crystal  system  functional  remark  result
β-Si3N4(0001) with 6.0 NH2 and 6.0 NH per nm²  Si atom (in a molecule with no bond to the surface; bonded to 4 O) of intact adsorbed Si(OEt)4, coverage 0.67 per nm²  HSE06 ΔSCF on r2SCAN+rVV10 geometries  its lab check passed, but had no case like this  Si 2p3/2 binding energy (referenced to the vacuum level of the adsorbate-free surface, calibrated to one measured line) 106.93 eV; Si 2p3/2 binding energy shift relative to the substrate peak 2.26 eV
silicon (111) surface with one OH bonded to every outermost atom  surface Si atom (bonded to 3 Si, and to C of the adsorbate; 1.6 Å below the adsorbate-free surface's top heavy atom) beside reacted InMe3 (split into C2H7InO (with OH from the slab, with no bond to the surface) and CH3 (on Si)), adsorbed at an areal density of 0.87/nm²  r2SCAN ΔSCF on r2SCAN+rVV10 geometries  its lab check passed, but had no case like this; an idealized termination; other products may be lower  Si 2p3/2 binding energy (referenced to the vacuum level of the adsorbate-free surface, calibrated to one measured line) 103.79 eV; Si 2p3/2 binding energy shift relative to the substrate peak 0.18 eV; Si 2p3/2 BE shift from the substrate line (initial-state part only) -0.07 eV; Si 2p3/2 final-state shift vs. the substrate line 0.25 eV
α-cristobalite SiO2(101) with 4.9 single silanols per nm²  surface Si atom (bonded to 4 O, and to N of the adsorbate; 1.2 Å below the adsorbate-free surface's top heavy atom) beside the adsorbed product of the step O-AlMe2* + N2H4 → O-AlMe(NHNH2)* + CH4 (earlier: AlMe3 monomer binds at O-H and loses Me as CH4), coverage 0.61 per nm²  PBEsol ΔSCF on r2SCAN+rVV10 geometries  its lab check passed, but had no case like this; the product may have lower forms  Si 2p3/2 binding energy (referenced to the vacuum level of the adsorbate-free surface, calibrated to one measured line) 108.81 eV; Si 2p3/2 binding energy shift relative to the substrate peak 0.41 eV